DFT results

[r2SCAN meta-GGA] Cs3K(SeO3)2 in P-3m1: minimum selenium–oxygen bond distance d_min = 1.70 Å, minimum potassium–oxygen bond distance d_min = 2.73 Å, minimum cesium–oxygen bond distance d_min = 3.12 Å